Computed values

Compound; System; Theory; Remark; Result
In-Ga-Zn oxide (amorphous, 3:2:1 metal atomic ratio); "O atom (bonded to 2 In, 1 Ga and 1 Zn; 3.68 Å from the defect) at interstitial H (charge +1; as a hydroxyl; nearest metals Zn at 2.4 Å, In at 2.5 Å, Zn at 2.5 Å, Ga at 2.6 Å and Zn at 2.7 Å)"; DFT-r2SCAN; "such values missed their lab check; a learned potential made the glass; the sign means little, as η is near 1"; "quadrupole coupling C_Q of ¹⁷O -1.93 MHz; field-gradient asymmetry η 0.99"
In-Ga-Zn oxide (amorphous, 2:3:1 metal atomic ratio); "O atom (bonded to 2 In and 1 Ga; 3.68 Å from the defect) at interstitial H (charge -1; as a hydroxyl; nearest metals In at 2.6 Å, Ga at 2.6 Å, In at 2.7 Å, Ga at 2.8 Å and In at 2.8 Å)"; HSE06 on r²SCAN geometries; "such values missed their lab check; a learned potential made the glass; metals trap two of the electrons, and in HSE06 such forms are almost never as stable as charge +1; includes a lasting rearrangement of the glass"; quadrupole coupling C_Q of ¹⁷O 5.73 MHz
amorphous oxide of Ga and Zn in the atomic ratio 5:1; "O atom (bonded to 3 Ga; 2.60 Å from the defect) at interstitial H (charge -1; as a hydroxyl; nearest metals Ga at 2.4 Å, Ga at 2.5 Å, Ga at 2.6 Å, Ga at 3.1 Å and Ga at 3.2 Å)"; LAK on r²SCAN geometries; "such values missed their lab check; a learned potential made the glass; metals trap two of the electrons; includes a lasting rearrangement of the glass"; quadrupole coupling C_Q of ¹⁷O 5.06 MHz
amorphous oxide of In and Zn in the atomic ratio 2:1; "O atom (bonded to 3 In and 1 Zn; 2.68 Å from the defect) at an O vacancy holding one H (charge -1; as H on metal; the missing O was bonded to 3 In; nearest metals In at 1.9 Å, In at 2.0 Å, In at 2.7 Å, Zn at 3.0 Å and Zn at 3.1 Å)"; LAK on r²SCAN geometries; "such values missed their lab check; a learned potential made the glass; it may ionize in a larger cell; metals trap two of the electrons, and in HSE06 such forms are almost never as stable as charge +1"; quadrupole coupling C_Q of ¹⁷O 1.54 MHz
In-Ga-Zn oxide (amorphous, 1:4:1 metal atomic ratio); "O atom (bonded to 3 Ga; 2.11 Å from the defect) at an O vacancy holding two H (charge +2; as one H on metal and a hydroxyl; the missing O was bonded to 2 Ga and 1 Zn; nearest metals Ga at 1.8 Å, Ga at 1.9 Å, Zn at 2.6 Å, Ga at 2.9 Å and Ga at 3.7 Å)"; LAK on r²SCAN geometries; "such values missed their lab check; a learned potential made the glass"; quadrupole coupling C_Q of ¹⁷O 5.00 MHz
amorphous In-Ga oxide (In:Ga = 1:2); "O atom (bonded to 2 In and 1 Ga; 3.31 Å from the defect) at an O vacancy holding one H (charge -1; as H on metal; the missing O was bonded to 2 In and 1 Ga; nearest metals In at 1.9 Å, In at 1.9 Å, Ga at 1.9 Å, In at 3.3 Å and Ga at 3.5 Å)"; HSE06 on r²SCAN geometries; "such values missed their lab check; a learned potential made the glass; metals trap two of the electrons, and in HSE06 such forms are almost never as stable as charge +1"; quadrupole coupling C_Q of ¹⁷O 6.18 MHz
amorphous oxide of Ga and Zn in the atomic ratio 2:1; O atom (bonded to 2 Ga and 1 Zn at 1.83 to 1.91 Å), quenched sample no. 8, free of defects; DFT-r2SCAN; "such values missed their lab check; a learned potential made the glass"; "quadrupole coupling C_Q of ¹⁷O 5.41 MHz; field-gradient asymmetry η 0.52"
amorphous Ga-Zn oxide (Ga:Zn = 1:1); O atom (bonded to 1 Ga and 2 Zn at 1.81 to 1.97 Å), defect-free, quenched sample 3; HSE06 on r²SCAN geometries; "such values missed their lab check; a learned potential made the glass; the sign means little, as η is near 1"; quadrupole coupling C_Q of ¹⁷O 5.42 MHz